BiTi6S13Cl (space group No. 143) | HSE06+D3 | energy above competing phases 67 meV/atom
ZrFe2Si2 (space group No. 139) | r²SCAN | energy above competing phases -11 meV/atom
VO(AsO4) (space group No. 14) | r2SCAN+rVV10 | energy above competing phases 32 meV/atom
K3Sr2Ca2Bi3F20 (space group Amm2) | r²SCAN | energy above competing phases 27 meV/atom
Sr2MnFe3As4 (space group P42/mcm) | r²SCAN | energy above competing phases 33 meV/atom | states at Fermi level 0.10 per eV per atom
Ca3Gd9Al13Si7O44N4 (space group No. 5) | r²SCAN | energy above competing phases 35 meV/atom
Zn18GaHf5Zr15N40 (space group P1) | r²SCAN | energy above competing phases 40 meV/atom | states at Fermi level 0.14 per eV per atom
Zr10Pb3B16 (space group No. 156) | r²SCAN | energy above competing phases 39 meV/atom | cohesive energy 6.56 eV/atom | states at Fermi level 0.17 per eV per atom
Rb3Li2CuMg2ZnTeS5 (space group Imm2) | r2SCAN+rVV10 | energy above competing phases 36 meV/atom
SnGe25Si14 (space group No. 81) | r²SCAN | energy above competing phases 19 meV/atom
CoPtP (space group Pnma) | r²SCAN (remark: with spin-orbit coupling) | energy above competing phases 81 meV/atom
Nb2O3(CO3)2 (space group No. 12) | r²SCAN | energy above competing phases 23 meV/atom
TlHf2AsSe2 (space group No. 164) | r2SCAN+rVV10 (remark: with spin-orbit coupling) | energy above competing phases 51 meV/atom
CsCuTe (space group No. 198) | r2SCAN+rVV10 | energy above competing phases 79 meV/atom
NaAlSiTeSe2S (space group No. 1) | r2SCAN+rVV10 | energy above competing phases 24 meV/atom
V2W2O11 (space group No. 2) | r2SCAN+D4 | energy above competing phases 19 meV/atom